Simulation summary

Crystal & Symmetry & expt. & Theory & DOS near E$_{F}$ (about ±0.4 eV) [states/eV per atom] & Spin polarization P close to the Fermi level [%] & Largest local spin magnetic moment μ$_{spin}$ [Bohr magnetons] \\
\hline
α-Fe2O3 & R-3c & ordered moment 4.9 μB (α, for Fe, 4.2 K) & PBEsol & 0.766 & -77.12 & 0.939 \\